Calculated properties

crystal; space group; system; method; remark; result
amorphous Ta2O5 with 4.7 OH groups per square nanometer; -; "reaction O-H* + O-AlCl2* → (O)2AlCl* + HCl (later ligand exchange; following O-H* + AlCl3 → O-AlCl2* + HCl; the grafted Al is bonded to one O and two OH of the surface), 1.27 nm² cell"; ωB97M-V//r2SCAN+rVV10; "r2SCAN+rVV10 missed its lab check on barriers; one patch of a glass that a learned potential made"; "activation energy barrier (Ea) 1.18 eV; reverse barrier from the adsorbed products 0.04 eV; overall barrier height, largest energy difference between any state and a later, higher one, counting desorption 1.43 eV"
(La, Sc) co-doped Ruddlesden-Popper Sr5Ti4O13 (1 La on Sr sites and 1 Sc on Ti sites per 2 formula units); -; lowest arrangement found, stress-free, space group P1, the ideal Ruddlesden-Popper cell's axes a ≤ b; r2SCAN+rVV10; "not checked against measurements; includes local shifts around the defects"; "site-averaged Ti polar displacement δa 0.008 angstrom; average polar shift of Ti in the b direction 0.014 angstrom; mean polar off-centring of titanium along the c axis 0.014 angstrom"
oxygen vacancy with incorporated hydrogen near the interface between amorphous Al2O3 and the amorphous SiO2 beneath it; -; 1.2 Å into the amorphous Al2O3 from interface 2; HSE; "one site in one model; the passivant doesn't stay bonded at the defect"; "net spin moment, q = +3 0.00 μB; shortest bond length of the H atom, to O, charge state +3 0.978 angstrom; Q(H) from IAO analysis, charge state +3 0.40 e"
the gas-phase oxidative addition Ir(acac)(CO)2 + PH3 → IrH(acac)(PH2)(CO)2; -; acac: acetylacetonate; PW6B95-D3(BJ)//ωB97X-D3(BJ); the same calculation in ωB97M-V missed its lab check on activation energies; Δ‡H at 298 K (singlet PES, referenced to separated reactants) 89.5 kJ mol⁻¹
near-interface oxygen vacancy in a-HfO2/a-Al2O3; -; 0.9 Å into the amorphous HfO2 from interface 1; r²SCAN; "one site in one model; shallow levels aren't counted; the defect moves or rebonds away from this site; a lower structure may be missing"; "equilibrium charge state for EF = E_VBM of a-HfO2 2 e; equilibrium charge state at EF = EC in a-HfO2 0.00 e"
Si-Si bond rupture of Si(OH)-Si under attack by HF2⁻ (with NH4⁺) in aqueous solution, at a corner of a ten-atom cage of silicon with H caps, as on a (111) face (cluster model); -; 3 further explicit waters, etchant at 1 mol/L, its parts already together, associative path; ωB97M-V/SMD//B3LYP-D4; "this method missed its lab check; the change with temperature is unreliable"; "overall free-energy barrier ΔG‡ (80 °C, largest climb from the reactants or any earlier minimum) 86.4 kJ mol⁻¹; log10 of the reaction rate per bond in 1/s from the Eyring equation at 80 °C with the preassociated etchant complex at 1 M 0.1"
the aqueous cleavage of the Si-O bond of Si(OH)3-OCH3 (a cluster model of deposited SiO2) by H3PO4; -; 3 further explicit waters, etchant at 1 mol/L, associative path; ωB97M-V/C-PCM//B3LYP-D4; this method missed its lab check; "ΔGRC relative to isolated reactants (T = 25 °C) 4.3 kJ mol⁻¹; Gibbs free energy at 25 °C of adduct intermediate Int1 referenced to the infinitely separated reactants 41.6 kJ mol⁻¹; free energy of the hydrogen-transfer transition state TS2 with respect to the isolated reactants at 25 °C 63.4 kJ mol⁻¹; Gibbs free energy of the second intermediate (adduct) relative to the separated reactants at 25 °C 46.0 kJ mol⁻¹; Gibbs free energy change from the separated reactants to the product complex at 25 °C 9.5 kJ mol⁻¹"
wurtzite GaN; P63mc; Mn on Ga's site next to a vacancy of N, charge 0, spin 5/2, about Cs symmetry, nucleus: Ga with 4 N at 1.92 to 1.96 Å, 3.18 Å from the atom with the most spin, mean of 2 alike; r2SCAN on HSE06 geometries; -; "e²qQ/h for ⁶⁹Ga -6.31 MHz; net unpaired spin inside the atomic Voronoi polyhedron 0.007 electrons"
GaAs; -; nearest-neighbor Sn_Ga–H_i pair, charge +1, spin 1/2, about C3v symmetry, nucleus: As with 4 Ga at 2.45 Å, 6.22 Å from the atom with the most spin, mean of 3 alike; HSE; "this charge is never the stable one; the isotropic part lacks core polarization; in a test radical the isotropic part was over 25% off the all-electron value"; "⁷⁵As hyperfine principal component A1 (ordered by increasing magnitude) 13.0 MHz; ⁷⁵As principal hyperfine coupling constant of intermediate magnitude 13.8 MHz; ⁷⁵As hyperfine principal component Azz (largest in magnitude) 34.2 MHz"
ZnF2 (bulk); P42/mnm; etch reaction ZnF2(s) + 2 THF(g) → ZnF2(THF)2(g); HSE06-D3(BJ)//r2SCAN+rVV10; only r2SCAN+rVV10 has a lab check's verdict; ΔE_rxn per atom removed (overall reaction) 1.07 eV
S-doped BP (F-43m, 6.7×10²⁰ cm⁻³, 1.56% of P sites substituted); -; periodic array of neutral dopants, at the undoped r2SCAN lattice, no spin-orbit coupling; r²SCAN; not checked against measurements; εF − εc 0.187 eV
SiC; P63mc; Cu_Si at the C-core 90° Shockley partial in the basal plane, 4H polytype, Burgers vector 1/3⟨1-100⟩, line along ⟨11-20⟩, glide plane (0001), core structure: glide set, with the single-period reconstruction, one defect per 12.3 Å of line; r²SCAN; not checked against measurements; "Fermi level above the bulk VBM at which the defect at the core changes between charge states 0 and -1 1.31 eV; Fermi level above the bulk VBM at which the defect at the core changes between charge states -1 and -2 1.78 eV; ε(+1/0) − E_VBM in the bulk 0.02 eV; ε(0/-1) − E_VBM in the bulk 0.97 eV; ε(-1/-2) − E_VBM in the bulk 1.63 eV; ε(-2/-3) − E_VBM in the bulk 2.35 eV"
cleavage of the Si–O bond in Si(CH3)F2-OSiH3, a molecular model of low-k organosilicate glass, by aqueous HF + H3O⁺; -; 3 further explicit waters, etchant at 1 mol/L, its parts already together, associative path; r2SCAN-D4/SMD//B3LYP-D4; "this method missed its lab check; the change with temperature is unreliable"; log10 of the reaction rate per bond in 1/s from the Eyring equation at 80 °C with the preassociated etchant complex at 1 M 1.8
atomic I adsorbed on Si-terminated PtSi(011) (axes b < a < c) precovered with 3.8 CH3 per nm²; -; 1.58 nm² cell; rev-vdW-DF2; -; "Bader charge on the adsorbate (net) -0.45 e; adsorption-induced work function change 0.14 eV; maximum harmonic vibrational wavenumber of the adsorbate 127 cm-1"
PH3 adsorbate on a bare m-WO3(001) slab; -; coverage 0.92 per nm², intact; r2SCAN+rVV10 in VASP; not checked against measurements; energy of adsorption, negative when adsorption is favorable -0.91 eV
β-Si3N4(0001) with 6.0 NH2 and 6.0 NH per nm²; -; "reaction Ta-N-H* + TiCl4 → Ta-N-TiCl3* + HCl (next cycle's ligand exchange; following N-H* + TaCl5 → N-TaCl4* + HCl and then N-TaCl4* + NH3 → N-TaCl3(NH2)* + HCl and then N-TaCl3(NH2)* + NH3 → N-TaCl2(NH2)2* + HCl and then N-TaCl2(NH2)2* + NH3 → N-TaCl(NH2)3* + HCl and then N-TaCl(NH2)3* + NH3 → N-Ta(NH2)4* + HCl; the grafted Ta is bonded to one NH of the surface), 1.50 nm² cell"; r2SCAN+rVV10; -; length of the newly formed Ti–N bond in the product 1.88 angstrom
(101) surface of α-cristobalite SiO2 with 4.9 Q³ silanols/nm²; -; "band of the Hf-O stretch of OH bonded to Hf (mixed with the motion of the slab's own bonds; the highest in wavenumber of 3 such; one mode per cell) at the reacting site before the step Hf-O-H* + InMe3 → Hf-O-InMe2* + CH4 (earlier: HfCl4 binds at O-H and loses Cl as HCl, then H2O replaces the grafted group's Cl with OH, releasing HCl (three times)), 1.6 nm² cell"; r2SCAN+rVV10; less sure, as it couples to atoms that were held; weight of the assigned motion in the band 75 %
V2N; P-31m; vacancy-mediated osmium diffusion, on V's site, paired with a vacancy of V; r²SCAN; "not checked against measurements; activation energies built on it missed their lab check"; "migration energy in the (001) plane 2.94 eV; upper bound on the 3D migration barrier 4.21 eV; maximum saddle-point energy of the dopant-moving jumps, with the lowest dopant–vacancy pair as zero 2.94 eV"
amorphous 3:1:1 indium-gallium-zinc oxide; -; "In atom (bonded to 5 O; to 6 O without the defect; 3.93 Å from the defect) at an O vacancy holding one H (charge -1; as H on metal; the missing O was bonded to 3 In and 1 Ga; nearest metals Ga at 1.6 Å, In at 1.8 Å, In at 2.3 Å, In at 2.7 Å and In at 3.4 Å)"; r²SCAN; "not checked against measurements; a learned potential made the glass; metals trap two of the electrons, and in HSE06 such forms are almost never as stable as charge +1; without the cell's charged background, about 0.2 eV higher per unit of positive charge; with the core hole its sign may differ"; "In 1s BE shift (initial state only) vs. mean In BE of the defect-free film 0.23 eV; defect-induced initial-state shift in the In 1s binding energy of the same atom 0.00 eV"
SiCl3_ads on rhodium (100); -; -; RPBE//rev-vdW-DF2; "the same calculation in rev-vdW-DF2 missed its lab check; some starts fell apart, so it may be short-lived"; energy of formation from HCl(g), SiH4(g) and H2(g) -2.93 eV
ligand-exchange intermediate for Ti(CH3)3I(g) + Al(CH3)3(g) → Ti(CH3)4(g) + Al(CH3)2I(g); -; singlet, with both the old and the new bonds, off the path; ωB97X-D3(BJ); -; "d(Ti–I) for the bond broken by the reaction 2.85 angstrom; Mayer bond order of the Ti–I bond broken in the reaction 0.59; d(Al–C) for the bond broken by the reaction 2.03 angstrom; Mayer bond order of the Al–C bond broken in the reaction 0.75; Ti–C distance (bond formed in the reaction) 2.47 angstrom; Mayer bond order for the titanium–carbon bond established in the course of the reaction 0.43"
excess Co atom in non-crystalline Sc2O3; -; charge 0, mean over cells' lowest sites; HSE06 on r2SCAN geometries; "not checked against measurements; a learned potential made the glass"; solution energy relative to a free Co atom -1.25 eV
protonolysis channel of the gas-phase TaCl5 + CH3C(O)OH reaction leading to Ta(CH3C(O)O)Cl4 + HCl; -; -; transition-state theory with Eckart tunneling on CCSD(T)//ωB97X-D3(BJ); "the same calculation in ωB97M-V missed its lab check on rates; part of the path wasn't followed, so the barrier may be higher; overstated, as the saddle lies below the reactants; its basis overbinds saddles with such heavy atoms, so the barrier is probably too low"; "log10 of the bimolecular rate constant in cm³/(molecule·s) at 100 °C (high-pressure limit) -12.4; log10 of the bimolecular rate constant in cm³/(molecule·s) at 200 °C (high-pressure limit) -12.7; log10 of the bimolecular rate constant in cm³/(molecule·s) at 300 °C (high-pressure limit) -12.9; log10 of the bimolecular rate constant in cm³/(molecule·s) at 400 °C (high-pressure limit) -13.0"
reaction of [TaO(OH)3(H2O)2] with C9H7NO in water to give [Ta(C9H6NO)(OH)4] and 2 H2O; -; ligand, in any protonation state: 8-hydroxyquinolinate; r2SCAN-D4/SMD//B3LYP-D4 with no outer waters; not checked against measurements, and ωB97M-V/SMD's mean absolute error on binding constants is 9.3 log units; log K at 25 °C 8.8